compound & method & remark & result \\
\hline
Al(001) on N-ended TaN(10−12) (tungsten carbide structure) & r2SCAN+rVV10 & this method failed its lab check & work of separation 2.74 J/m²; work of adhesion (at most twice the metal's surface energy) 2.39 J/m²; contact angle 0 degrees \\
face-centered cubic Pd(100)/B3 AlSb(100) interface & r2SCAN+rVV10 & this method failed a lab check: work of separation & work of separation 3.64 J/m² \\
cubic LaZn(110)/body-centered cubic Mo(110) interface & r2SCAN+rVV10 & - & work of separation 3.06 J/m²; shortest distance across 2.65 Å; contact potential -1.47 eV \\
LaScO$_{3}$/SrHfO$_{3}$ heterojunction, pseudomorphic on LaScO$_{3}$(001) & a dielectric-dependent hybrid + SOC & this method failed a lab check: barrier for electrons & electron barrier from the first layer into the second -0.283 eV \\